We ran PBE on La2YLuO6 [P3m1] (-2% biaxial strain in the (0001) plane) and found that its mean electron effective mass is 1.67 electron masses.